Simulation summary

| formula | space group | functional | a [angstrom] | cell length c [angstrom] | expt. |
|---|---|---|---|---|---|
| Mg2Cu3Si | P63/mmc | DFT-PBEsol | 4.9644 | 7.796 | a = 5.014, c = 7.889 Å (MgZn2 type (C14), low-temperature phase) |